First-principles data

## BiSbTe3, 2D form
r2SCAN+D4 results
remark: doubtful
electron affinity χ: 4.12 eV

## BaSrPt2AsP (P3m1), superlattice, 1/1 stacking
GGA-PBEsol results
D(E) averaged from about 0.4 eV below to about 0.4 eV above EF: 0.521 states/eV per atom

## cubic perovskite LaAlO3
GGA-PBEsol results
me*: 0.52 mₑ

## K4BrClI2 (Cm), superlattice, 1/1 stacking
PET-OMAD-S+D3(BJ) (machine-learned potential) results
formation energy: -1.89 eV per atom